{"formula": "baddeleyite (zirconia)", "case": "carbon-nitrogen pair (C_O–N_O), charge 0, spin 1/2, on the O site with 4 Zr at a mean 2.21 Å and the O site with 3 Zr at a mean 2.09 Å, about C1 symmetry, nucleus: O with 4 Zr at 2.12 to 2.28 Å, 3.4 Å from the atom with the most spin", "xc": "HSE06", "remark": "this charge is never the stable one", "¹⁷O principal hyperfine coupling constant (smallest in magnitude) [MHz]": -5.98, "¹⁷O A-tensor eigenvalue of intermediate magnitude [MHz]": -6.07, "¹⁷O HFC principal value Aii (greatest in magnitude) [MHz]": -12.7, "core contribution to the ¹⁷O Fermi contact term [MHz]": 1.40}
{"formula": "sapphire (alumina)", "case": "platinum-on-aluminum substitution (Pt_Al), charge +2, spin 1/2, about C1 symmetry, nucleus: O with 3 Al at 1.87 to 2.02 Å and 1 Pt at 1.96 Å, 1.96 Å from the atom with the most spin, mean of 2 alike", "xc": "HSE06", "¹⁷O principal hyperfine coupling constant (smallest in magnitude) [MHz]": 2.56, "¹⁷O A-tensor eigenvalue of intermediate magnitude [MHz]": 3.51, "¹⁷O HFC principal value Aii (greatest in magnitude) [MHz]": -18.1, "core contribution to the ¹⁷O Fermi contact term [MHz]": 5.08}
{"formula": "ordered Hf0.5Zr0.5O2", "sg": "Pc", "case": "fluorine-titanium pair (F_O–Ti_Hf), polar orthorhombic phase, Hf and Zr in alternate (001) planes, charge +2, spin 1/2, on the O site with 1 Hf and 2 Zr at a mean 2.11 Å, about C1 symmetry, nucleus: O with 2 Hf at 2.02 to 2.20 Å and 1 Zr at 2.15 Å, 4.99 Å from the atom with the most spin", "xc": "HSE06", "¹⁷O principal hyperfine coupling constant (smallest in magnitude) [MHz]": -0.03, "¹⁷O A-tensor eigenvalue of intermediate magnitude [MHz]": -0.07, "¹⁷O HFC principal value Aii (greatest in magnitude) [MHz]": -8.41, "core contribution to the ¹⁷O Fermi contact term [MHz]": 2.24}
{"formula": "ferroelectric orthorhombic hafnium oxide", "case": "zirconium-vacancy pair (Zr_Hf–V_O), charge -1, spin 1/2, on the O site with 4 Hf at a mean 2.18 Å, about C1 symmetry, nucleus: O with 3 Hf at 2.02 to 2.17 Å, 5.48 Å from the atom with the most spin", "xc": "HSE06", "remark": "the electron may be partly the host's own", "¹⁷O principal hyperfine coupling constant (smallest in magnitude) [MHz]": -5.85, "¹⁷O A-tensor eigenvalue of intermediate magnitude [MHz]": -5.85, "¹⁷O HFC principal value Aii (greatest in magnitude) [MHz]": -8.40, "core contribution to the ¹⁷O Fermi contact term [MHz]": 0.51}
{"formula": "alpha-quartz germanium dioxide", "sg": "P3_121", "case": "aluminum-nitrogen pair (Al_Ge–N_O), charge +1, spin 1/2, about C1 symmetry, nucleus: O with 1 Al at 1.70 Å and 1 Ge at 1.71 Å, 2.56 Å from the atom with the most spin", "xc": "HSE06", "¹⁷O principal hyperfine coupling constant (smallest in magnitude) [MHz]": -15.6, "¹⁷O A-tensor eigenvalue of intermediate magnitude [MHz]": -15.9, "¹⁷O HFC principal value Aii (greatest in magnitude) [MHz]": -23.3, "core contribution to the ¹⁷O Fermi contact term [MHz]": 1.42}
{"formula": "β-gallium oxide", "case": "iron-tin pair (Fe_Ga–Sn_Ga), charge +1, spin 5/2, on the Ga site with 6 O at a mean 2.00 Å and the Ga site with 6 O at a mean 2.00 Å, about C1 symmetry, nucleus: O with 2 Ga at 1.84 to 1.95 Å and 1 Fe at 1.93 Å, 1.93 Å from the atom with the most spin", "xc": "HSE06", "¹⁷O principal hyperfine coupling constant (smallest in magnitude) [MHz]": -9.29, "¹⁷O A-tensor eigenvalue of intermediate magnitude [MHz]": -12.5, "¹⁷O HFC principal value Aii (greatest in magnitude) [MHz]": -18.7, "core contribution to the ¹⁷O Fermi contact term [MHz]": 4.11}
{"formula": "MgO", "sg": "Fm-3m", "case": "Nb on Mg's site, charge +2, spin 1/2, about D4h symmetry, nucleus: O with 6 Mg at 2.05 to 2.12 Å, 4.7 Å from the atom with the most spin, mean of 8 alike", "xc": "HSE06", "¹⁷O principal hyperfine coupling constant (smallest in magnitude) [MHz]": -0.44, "¹⁷O A-tensor eigenvalue of intermediate magnitude [MHz]": -0.46, "¹⁷O HFC principal value Aii (greatest in magnitude) [MHz]": -1.16, "core contribution to the ¹⁷O Fermi contact term [MHz]": 0.10}
{"formula": "cubic Y2O3", "sg": "Ia-3", "case": "Hf on Y's site, charge 0, spin 1/2, on the Y site with 6 O at a mean 2.28 Å, about C1 symmetry, nucleus: O with 1 Hf at 2.06 Å and 3 Y at 2.30 to 2.37 Å, 2.37 Å from the atom with the most spin", "xc": "HSE06", "¹⁷O principal hyperfine coupling constant (smallest in magnitude) [MHz]": -14.0, "¹⁷O A-tensor eigenvalue of intermediate magnitude [MHz]": -14.3, "¹⁷O HFC principal value Aii (greatest in magnitude) [MHz]": -22.3, "core contribution to the ¹⁷O Fermi contact term [MHz]": 1.48}
{"formula": "HfSiO4", "sg": "I41/amd", "case": "F on O's site next to P on Si's site, charge -1, spin 1/2, about C1 symmetry, nucleus: O with 1 Si at 1.66 Å and 2 Hf at 2.07 to 2.28 Å, 2.87 Å from the atom with the most spin", "xc": "HSE06", "remark": "this charge is never the stable one", "¹⁷O principal hyperfine coupling constant (smallest in magnitude) [MHz]": -10.8, "¹⁷O A-tensor eigenvalue of intermediate magnitude [MHz]": -11.0, "¹⁷O HFC principal value Aii (greatest in magnitude) [MHz]": -16.6, "core contribution to the ¹⁷O Fermi contact term [MHz]": 1.17}
{"formula": "hexagonal lanthanum oxide", "sg": "P-3m1", "case": "nickel-on-lanthanum substitution (Ni_La), charge -2, spin 1/2, about C1 symmetry, nucleus: O with 1 Ni at 2.10 Å and 5 La at 2.58 to 2.84 Å, 2.1 Å from the atom with the most spin", "xc": "HSE06", "¹⁷O principal hyperfine coupling constant (smallest in magnitude) [MHz]": -21.7, "¹⁷O A-tensor eigenvalue of intermediate magnitude [MHz]": -21.8, "¹⁷O HFC principal value Aii (greatest in magnitude) [MHz]": -44.6, "core contribution to the ¹⁷O Fermi contact term [MHz]": 5.68}